The band of the rock of CH3 bonded to N (mixed with the rock of CH3 bonded to C; the higher in wavenumber of 2 such; one mode per cell) at the reacting site before the step O-Hf(NEtMe)(OH)2* + H2O → O-Hf(OH)3* + HNEtMe (earlier: Hf(NEtMe)4 binds at O-H and loses NEtMe as HNEtMe, then H2O replaces the grafted group's NEtMe with OH, releasing HNEtMe (twice)) on α-cristobalite SiO2(101) with 4.9 single silanols per nm² (1.6 nm² cell) was studied in DFT-PBEsol (remark: not checked against measurements; rough, from few k-points), where its sum of the two in-plane components of the infrared intensity per cell equals 14 km/mol.